Simulation summary

| Compound | Symmetry | Case | experiment | Theory | Calculated bandgap energy [eV] |
|---|---|---|---|---|---|
| wurtzite ZnO | P63mc | -3% biaxial strain in the (10-10) plane, other dimensions held | unstrained ZnO (wurtzite, P63mc): band gap 3.37 eV (bulk) | LDA | 0.82 |
| CuAlGe2O6 | #146 | P = 8 GPa | - | LAK | 0.68 |